DFT results

tetragonal Cu3AuPd2 (#123) / optPBE-vdW / density of states within about 0.2 eV of the Fermi energy 0.262 states/eV per atom / c11 143.0 GPa / c12 143.3 GPa / c13 130.8 GPa / c33 174.2 GPa / c44 81.71 GPa
TaNb3C2Sb2 (P3m1) / r²SCAN+SOC / density of states within about 0.2 eV of the Fermi energy 0.471 states/eV per atom
orthorhombic PbV5 (#65) / PBEsol / density of states within about 0.2 eV of the Fermi energy 0.924 states/eV per atom / shear modulus (VRH average) 72.18 GPa / aggregate Young's modulus Y (VRH) 190.1 GPa / Poisson's ratio (Hill) 0.317 / longitudinal sound velocity vl (polycrystalline) 5.529 km s⁻¹ / transverse sound velocity vt of the polycrystalline aggregate 2.864 km s⁻¹
cubic Au5Sr (#216) / r2SCAN (remark: doubtful) / density of states within about 0.2 eV of the Fermi energy 0.338 states/eV per atom
cubic ZnCa3O (#221) / LDA / density of states within about 0.2 eV of the Fermi energy 0.725 states/eV per atom
cubic ordered Mo0.75W0.25 (#223) / BLYP / density of states within about 0.2 eV of the Fermi energy 0.567 states/eV per atom
cubic InAuLaSr (#216) / HSE06 / density of states within about 0.2 eV of the Fermi energy 0.646 states/eV per atom / ⟨vF⟩ 5.148 10⁵ m/s
tetragonal PdV8 (#139) / PBEsol / density of states within about 0.2 eV of the Fermi energy 1.014 states/eV per atom / shear modulus (VRH average) 66.88 GPa / aggregate Young's modulus Y (VRH) 180.9 GPa / c11 319.9 GPa / c12 148.9 GPa / c13 152.3 GPa
tetragonal AlTi2HfB (#123) / r²SCAN+SOC / density of states within about 0.2 eV of the Fermi energy 0.540 states/eV per atom
Ca2PdCuN2 (Pmmm) / MS1 / density of states within about 0.2 eV of the Fermi energy 0.329 states/eV per atom
trigonal ordered PbGe0.5Si2.5 (#156), at the lattice parameters of Sn2GeSi5 / PBEsol / density of states within about 0.2 eV of the Fermi energy 0.153 states/eV per atom
cubic Co2LiGe (#225) / PBEsol / density of states within about 0.2 eV of the Fermi energy 0.622 states/eV per atom / ⟨vF⟩ 3.595 10⁵ m/s / shear modulus (VRH average) 105.3 GPa / aggregate Young's modulus Y (VRH) 263.0 GPa / c11 277.3 GPa / c12 122.3 GPa
NiAl4 (R-3m) / PBEsol / density of states within about 0.2 eV of the Fermi energy 0.418 states/eV per atom
cubic Zn3Mo (#221) / AM05 / density of states within about 0.2 eV of the Fermi energy 0.255 states/eV per atom / ⟨vF⟩ 5.164 10⁵ m/s
rhombohedral NbYP2 (#166) / r²SCAN+SOC / density of states within about 0.2 eV of the Fermi energy 0.365 states/eV per atom / ⟨vF⟩ 4.590 10⁵ m/s
Heusler AlIr2Mn / HSE06 / density of states within about 0.2 eV of the Fermi energy 0.300 states/eV per atom / spin polarization near the Fermi level 51.73 % / largest on-site spin moment 4.090 μB